DFT results

## Ti₆PdSn [Pm3̄, #200]
rVV10 results
calculated bandgap: 0.00 eV

## CaAuCuSi₂ [I4̄m2, #119]
SOGGA11 results
average volume per atom: 18.4 Å^3/atom

## Ti3Zn2Al [P4/mmm]
DFT (r2SCAN) results
phonon-limited basal-plane resistivity at 300 K: 25.31 μΩ cm
c-axis resistivity due to electron-phonon scattering at 300 K: 48.06 μΩ cm
λ: 0.448
electronic MFP λ_e (T = 300 K): 4.234 nm

## LuAlTa₂O₈ [Cmmm, #65]
hybrid DFT (HSE06) results
calculated bandgap: 4.13 eV

## ScMo₂Al₄ [I4/mmm, #139]
MS1 results
average DOS within approximately ±0.2 eV of the Fermi level: 0.453 states/eV per atom

## ordered In₀.₂Ga₀.₈As [R3m, #160]
hybrid DFT (HSE06) results
remark: without LO-TO splitting
highest optical phonon frequency at Γ: 278 cm-1

## C54 titanium disilicide [Fddd, #70], ε_biax = +1% in the (010) plane
DFT-PBEsol results
λ: 0.277
electronic MFP λ_e (T = 300 K): 11.80 nm

## MgRuIn [Pmmm]
DFT-PBEsol results
average volume per atom: 20.1 Å^3/atom

## ordered NbSe₁.₅Te₀.₅ [P6̄m2, #187]
rVV10 results
average volume per atom: 24.2 Å^3/atom

## PdNiO₂ [R3̄m, #166], ε_biax = -1% in the (0001) plane
DFT-PBEsol results
softest optical mode frequency at q = 0 (negative if unstable): 148.5 cm-1

## Zr6NiGa2 [P-62m], at 6 GPa
OFR2 results
average volume per atom: 18.6 Å^3/atom

## ThSe2Cl2 [C2/m]
MACE-MPA-0+D3(BJ) (machine-learned potential) results
softest optical mode frequency at q = 0 (negative if unstable): 50.68 cm-1